First-principles data

NbRu3O8 (Cmmm) was studied in MACE-MPA-0 (machine-learned potential), where its bulk modulus B equals 220 GPa.
Cd2SSe (P3m1) was studied in MACE-MPA-0 (machine-learned potential) (remark: without LO-TO splitting), where its highest phonon wavenumber at q = 0 (without LO–TO splitting) equals 239 cm⁻¹.
Ta2S5 (Pmm2) was studied in GGA-PBEsol, where its DOS near EF (about ±0.4 eV) equals 0.336 states/eV per atom.
InSe (indium(II) selenide) (R3m) ((0001) plane strained biaxially by +0.75%) was studied in B3LYP, where its calculated Eg^dir equals 1.102 eV. As measured, unstrained InSe (rhombohedral, R3m) has a smallest direct gap of 1.35 eV.
Within DFT-LDA, ordered Ga₀.₅Al₀.₅Sb (R3m) is found to have an average volume per atom of 28 A^3/atom.
hexagonal diamond elemental silicon was studied in GGA-PBEsol, where its crystal density equals 2.328 g/cm³, its mean nearest-neighbour distance equals 2.348 Å, its length of lattice vector a equals 3.826 Å, its length of lattice vector c equals 6.322 Å and its mean bond length between the Si site and its 4 nearest neighbours equals 2.352 Å. As measured, it has a = 3.8, c = 6.28 Å (δ-Si, α-La type, decompressed from β-Si). As measured, Si (cubic, Fd-3m) has a density of 2.33 g/cm³ (298 K).
BeCdSeTe (P3m1) was studied in HSEsol, where its calculated energy band gap equals 2.0 eV.
Within optB88-vdW, Ti₃MoSi₄ (Pmmm) (remark: doubtful: it includes the strain energy of another functional's geometry) is found to have a ΔEf of -0.3 eV per atom.